First-principles data

compound	space group	system	method	remark	A_iso(¹²¹Sb) [MHz]	anisotropic ¹²¹Sb hyperfine constant b (A∥ = a + 2b) [MHz]
wurtzite AlN	P63mc	Sb on N's site, charge +2, spin 1, about Cs symmetry, nucleus: Sb with 4 Al at 2.44 to 2.56 Å, part of the defect and with the most spin	DD-PBE0 on HSE06 geometries	the isotropic part lacks core polarization	54.6	-232
gallium monophosphide (GaP)	-	antimony substitutional on gallium (Sb(Ga)), charge -1, spin 1/2, about C3v symmetry, nucleus: Sb with 3 P at 2.59 Å, part of the defect and with the most spin	hybrid DFT (HSE06)	the isotropic part lacks core polarization	2579	260